Calculated properties

formula, symmetry, functional, result
monoclinic Tl2Ba4O6(CO3), Cm, r2SCAN, effective hole mass along a direction tilted 17° from the c axis 2.1 m₀; mh* (17° from a*) 2.2 m₀; hole eff. mass (b direction) 14 m₀
monoclinic Tl2CoF4, C2/m, r²SCAN+U, hole eff. mass (b direction) 8.8 m₀; mh* at 22° from [101] 26 m₀; mh* at 8° from [10−1] 41 m₀